First-principles data

We ran r²SCAN+U on HfIn$_2$MnO$_6$ (R3, #146) and found that its gap slope with pressure is -3.5 meV/GPa, its calculated gap slope with log volume is 0.58 eV, its calculated least direct gap slope with log volume is 0.60 eV, its log moment slope with log volume is 0.04 and its hydrostatic bulk modulus is 167 GPa.
We ran DFT-r2SCAN on Ba2Pd3Ga2 (C2/m) and found that its width of hyperbolic range is 0.00 eV and its mean interband ε2 from 800 to 2500 nm is 32.
We ran DFT-r2SCAN on ZnRu$_2$La$_4$ (R-3m, #166) and found that its formation energy is -0.3 eV/atom.
When AgCuCa (P2$_1$/c, #14) is calculated with DFT-r2SCAN, the bulk modulus is 60 GPa.
When Zr2Ni9Zn (P4/mmm) is calculated with DFT-r2SCAN, the electrons per atom (filled shells, Zr 4d) is 3.3, the band centre from the Fermi level (filled shells, Zr 4d) is -3.06 eV, the electrons per atom (filled shells, Ni 3d) is 8.9, the band centre from the Fermi level (filled shells, Ni 3d) is -1.92 eV, the electrons per atom (filled shells, Zn 3d) is 10 and the band centre from the Fermi level (filled shells, Zn 3d) is -7.17 eV.
We ran DFT-r2SCAN on Y2Pt4SnGe3 (P-4m2) (remark: metallic, and in good metals electrons carry most of the heat) and found that its bulk over shear modulus is 7.24, its longitudinal sound speed is 3.58 km/s, its transverse sound speed is 1.22 km/s, its mean sound speed is 1.39 km/s, its Debye temperature is 155 K and its minimum lattice thermal conductivity is 0.47 W/(m K).
We ran DFT-r2SCAN on RhNa$_3$H$_4$ (Cmcm, #63) and found that its calculated least direct gap is 1.01 eV.
We ran DFT-r2SCAN on InZnMg$_2$ (P4/mmm, #123) and found that its reflectance (450 nm) is 83 %, its reflectance (550 nm) is 80 %, its reflectance (633 nm) is 73 % and its reflectance (650 nm) is 74 %.